DFT results

Task: estimate the r2SCAN on r2SCAN+rVV10 geometries result for intact adsorbed SiMe3(NMe2) on hydroxylated wurtzite ZnO(0001) with a bridging OH density of 5.6 × 10¹⁴ cm⁻² (coverage 0.92 per nm²) (remark: the slab has an unscreened polarization field; a bond of the surface opens).
Answer: adsorbate-induced vacuum level shift relative to the adsorbate-free surface 0.23 eV

Task: estimate the r2SCAN on r2SCAN+rVV10 geometries result for reacted ClF3 (split into Cl (on N) and 3 × F (on Si)) on bare (0001)-oriented β-Si3N4 surface (coverage 0.67 per nm²) (remark: the surface is metastable, as it has a lower form; other products may be lower).
Answer: adsorbate-induced vacuum level shift relative to the adsorbate-free surface 0.37 eV